First-principles data

| Compound | Symmetry | Case | Theory | Remark | Result |
|---|---|---|---|---|---|
| the reaction CH2NH* → CH2N* + H* on Si-terminated tetragonal MoSi2(112) | - | - | rev-vdW-DF2 | - | d(N–H) at the transition state for the bond being cleaved 1.54 Å; rigid-slab imaginary frequency at the first-order saddle point, given as a positive number 1352 cm^-1; Bader charge on the adsorbate in the transition state (net) -1.78 e; ZPE difference between transition state and initial state -0.17 eV |
| zincblende indium monophosphide | - | vanadium-on-In substitution, neutral, 2 unpaired electrons, 1e20 defects/cm³ | r²SCAN + T-matrix and Boltzmann transport | this method missed its lab check; leaves out scattering by the defect's spin or reorientation | κ_lat at 300 K with boundary scattering (L = 20 nm) 3.97 W/m·K; κ_lat at 300 K with boundary scattering (L = 100 nm) 9.20 W/m·K; κ_lat at 300 K with boundary scattering (L = 1000 nm) 20.1 W/m·K |
| non-crystalline In-Ga oxide of metal composition In:Ga = 1:2 | - | In atom (neighbours O at 2.08, 2.14, 2.20, 2.30 and 2.57 Å; H at 1.77 Å; nearest metal Ga at 3.05 Å; 1.77 Å from the defect) at an O vacancy holding one H (charge -1; as H on metal; the missing O was bonded to 4 In; nearest metals In at 2.0 Å, In at 2.1 Å, In at 2.2 Å, In at 2.8 Å and Ga at 3.3 Å) | LAK on r²SCAN geometries | such values missed their lab check, which had only other elements; a learned potential made the glass; metals trap two of the electrons, and in HSE06 such forms are almost never as stable as charge +1 | ¹¹⁵In NMR quadrupolar coupling parameter C_Q -301 MHz; EFG asymmetry parameter η 0.57 |
| an isolated pair of neutral Sr and Mo atoms | - | lowest electronic state found, relative to the separate atoms | scalar-relativistic ωB97M-V | not checked against measurements | interatomic potential energy U(r) at r = 1.4 Å 35.28 eV; interatomic potential energy U(r) at r = 1.5 Å 22.74 eV; interatomic potential energy U(r) at r = 1.6 Å 14.54 eV; interatomic potential energy U(r) at r = 1.8 Å 5.960 eV; interatomic potential energy U(r) at r = 2 Å 2.874 eV; interatomic potential energy U(r) at r = 2.2 Å 1.745 eV |
| bixbyite diindium trioxide | Ia-3 | In monovacancy (V_{In}), charge +1, spin 1, on the In site with 6 O at a mean 2.19 Å, about C1 symmetry, nucleus: O with 3 In at 2.07 to 2.13 Å, 2.98 Å from the atom with the most spin | r²SCAN on HSE06 geometries | a lower, rearranged state exists; the state is in doubt; in a test radical the isotropic part was over 25% off the all-electron value | isotropic ¹⁷O HFCC -7.03 MHz; anisotropic part b of the ¹⁷O hyperfine interaction (A∥ = a_iso + 2b) -6.91 MHz |
| Au3In | Pmmn | (101) top surface, current along [010], single crystal with fully diffuse surfaces, with the a axis shorter than b | r²SCAN + a Boltzmann size-effect model | not checked against measurements; its bulk resistivity comes from a calculation that missed its lab check | resistivity of a 5 nm wide square wire at 295 K 29.9 μΩ-cm; resistivity of a 10 nm wide square wire at 295 K 21.1 μΩ-cm; resistivity of a 20 nm wide square wire at 295 K 16.5 μΩ-cm |
| perovskite-phase BaSnO3 | - | stress-free, space group I4/mcm, pseudocubic axes a ≤ b ≤ c | LDA | not checked against measurements; its symmetry isn't settled | average inter-octahedral bond angle at the shared anions 176.6 degrees |
| the gas-phase dissociation MoOBr4⁺ (rearranged) → MoBr4⁺ + O | - | - | ωB97M-V//ωB97X-D3(BJ) | not checked against measurements | 0 K dissociation energy 3.68 eV |
| HfO2 in the polar orthorhombic Pca2_1 structure with Al replacing 6.25% and Ti replacing 3.12% of the cations, charge-balanced by vacancies on 1.56% of the O sites | - | stress-free, one quasi-random Hf29Al2TiO63 cell, single domain, axis 1 the long one and 3 along the polarization as counted from fluorite | r²SCAN+rVV10 | not checked against measurements | second-order elastic constant C44 76 GPa; second-order elastic constant C55 61 GPa; second-order elastic constant C66 107 GPa |
| trigonal Pd2In3 | P-3m1 | r2SCAN structure | r2SCAN | - | ⟨vF⟩ 10.2 ×10⁵ m/s |
| the gas-phase protolysis BCl3 + H2O2 → BCl2OOH + HCl | - | - | r²SCAN-D4//ωB97X-D3(BJ) | the same calculation in ωB97M-V missed its lab check on activation energies | singlet TS enthalpy relative to isolated reactants (T = 298 K) 30.5 kJ mol⁻¹ |
| amorphous SiO2 with 4.1 Si-CH3 groups/nm² | - | O atom (bonded to C and Si of the surface) of reacted atomic O (turned into CH3O (with CH3 from the slab, on Si)), coverage 0.69 per nm² | PBEsol ΔSCF on r²SCAN+rVV10 geometries | its lab check passed, but had no case like this; one small patch, and a learned potential made the glass; other products may be lower | O 1s binding energy (referenced to the vacuum level of the adsorbate-free surface, calibrated to one measured line) 537.32 eV; O 1s core-level shift with respect to the substrate line 0.02 eV |
| amorphous In-Ga-Zn oxide (In:Ga:Zn = 3:2:1) | - | O atom (bonded to 1 In, 1 Ga and 1 Zn; to 2 Ga and 1 Zn without the defect; 1.47 Å from the defect) at interstitial H (charge -1; as a hydroxyl; nearest metals Ga at 2.3 Å, Zn at 2.5 Å, Ga at 2.6 Å, In at 2.8 Å and In at 2.8 Å) | LAK on r²SCAN geometries | such values missed their lab check; a learned potential made the glass; metals trap two of the electrons, and in HSE06 such forms are almost never as stable as charge +1; includes a lasting rearrangement of the glass | ¹⁷O NMR quadrupolar coupling parameter C_Q -4.08 MHz |
| F occupying the oxygen site in amorphous 3:1:2 In-Ga-Zn oxide | - | at an O site originally bonded to Ga at 1.95 Å, In at 2.08 Å, In at 2.19 Å, In at 2.27 Å, Fermi level at the conduction band minimum, against ½F2 and ½O2 | HSE06 (relaxed in HSE06) | a learned potential made the glass; not checked against measurements; one site in one model | E_f (q = +1) -0.55 eV; E_f (q = -1) -0.20 eV |
| amorphous Ga2O3 (a-Ga2O3) | - | Ga atom (bonded to 6 O; 3.83 Å from the defect) at an O vacancy (charge +2; the missing O was bonded to 4 Ga; nearest metals Ga at 2.1 Å, Ga at 2.2 Å, Ga at 2.3 Å, Ga at 2.4 Å and Ga at 3.3 Å) | HSE06 on r²SCAN geometries | such values missed their lab check; a learned potential made the glass | NQCC C_Q for Ga-71 -15.2 MHz |
| pristine α-Al2O3(0001) | - | Si atom (bonded to 2 H and 2 I, and to O of the surface) of intact adsorbed SiH2I2, coverage 0.73 per nm² | HSE06 ΔSCF on r²SCAN+rVV10 geometries | its lab check passed, but had no case like this; at best metastable, as a reacted form is lower | Si 2p3/2 binding energy (referenced to the vacuum level of the adsorbate-free surface, calibrated to one measured line) 107.96 eV |
| Ru at the Cu(111)/TaN(0001) coincidence interface with Ta-terminated WC-type TaN | - | one solute atom per 0.66 nm², matched at 4:3 surface cells, rotated by 30°, TaN strained by -0.6% and -0.6% | RPBE | the same calculation in r2SCAN missed its lab check; an idealized interface, with no sites tried inside the TaN; the conductor would break within itself first | ΔW_sep per solute atom (Rice-Wang), solute on the TaN fracture surface, negative for embrittlement -0.51 eV |
| wurtzite gallium mononitride | P63mc | B–vacancy defect pair (B_{Ga}–V_{Ga}), net spin 3 μB at charge 0 and 2 μB at charge -1, in a metastable form at charge -1 | DD-r²SCAN | the spin is unsure; such values missed their lab check | emission linewidth at 0 K for hole capture by the -1 charge state 0.34 eV |
| gaseous RhClBr | - | name: bromochlororhodium | binary-encounter-Bethe (BEB) theory on Hartree-Fock orbitals with an ωB97M-V threshold | not checked against measurements; Hartree-Fock's electronic state may differ from DFT's | peak electron-impact total ionization cross section (TICS) 11.7 Å²; energy of the electron-impact ionisation cross-section maximum 68 eV |
| the Ca vacancy on Ca-terminated C15 Al2Ca(100) | - | ideal cut, lowest-energy termination | r2SCAN | not checked against measurements; this ideal face wouldn't be stable in equilibrium | Vineyard attempt frequency (along the slower of two perpendicular surface axes) 35 THz; magnitude of the saddle's imaginary frequency (along the slower of two perpendicular surface axes) 1.9 THz |
| 3rd TS for Si-O cleavage with NH2O⁻(aq) as the etching species and the Si(OH)F2-OSiH3 cluster standing in for SiO2 | - | 3 further explicit waters, etchant at 1 mol/L, associative path; at this point: Si-O breaks | B3LYP-D4/C-PCM | - | Si–O(leaving group) distance 2.770 Å; imaginary-mode frequency νi (magnitude) 73 cm^-1 |
| gaseous MgMeCl | - | name: chloro(methyl)magnesium | ωB97M-V without VV10//ωB97X-D3(BJ) | - | μ 2.14 D |
| V substituting for W in amorphous WN | - | mean over sites | PBEsol on r²SCAN geometries | not checked against measurements; a learned potential made the glass | E_sub with μ_V and μ_W set to the bulk elements -1.25 eV |
| gaseous SnMe3(SiCl3)⁻ | - | doublet, anion of: trimethyl(trichlorosilyl)tin | ωB97X-D3(BJ) | - | ZPE 3.046 eV |